compound  system  functional  remark  height-matched single-line IR intensity gained per simulation cell [km/mol]
otherwise hydrogen-terminated Si(110) surface  gain peak (mostly the Si-H stretch of SiH bonded to three Si) in the infrared difference spectrum (after less before, reacting groups only, field normal to the surface, 20 cm-1 line width) of the step Cl* + H* → HCl(g) (at two bonded surface atoms (Si-Cl and Ge-H)), cell area 1.3 nm²  r²SCAN+rVV10  not checked against measurements; this method's intensities are noisy on Si and Ge, and weak ones by twofold or more; the product may have lower forms  28
α-cristobalite SiO2(101) with 4.9 single silanols per nm²  gain peak (mostly the O-H stretch of OH bonded to Hf and Si) in the infrared difference spectrum (after less before, reacting groups only, field normal to the surface, 20 cm-1 line width) of the step O-HfCl3* + H2O → O-HfCl2(OH)* + HCl (earlier: HfCl4 binds at O-H and loses Cl as HCl), 1.6 nm² cell  r²SCAN+rVV10  not checked against measurements; the product may have lower forms  6.1